First-principles data

| Formula | Space group | System | Theory | Result |
|---|---|---|---|---|
| R-phase BFO | - | Ni dopant on a Fe site (Ni(Fe)), 1 in 6 | r2SCAN meta-GGA | lattice constant a 5.557 Å; lattice constant c 13.77 Å; mean distance from the doped site to its 6 nearest neighbours 2.040 Å; change in volume per atom -1.086 % |
| Nb2FeRh9 | P4/mmm | Mn substituting for Fe, 1 in 4 | GGA-PBEsol | lattice constant a 3.820 Å; lattice constant c 11.42 Å; mean distance from the doped site to its 12 nearest neighbours 2.679 Å; change in volume per atom 0.079 % |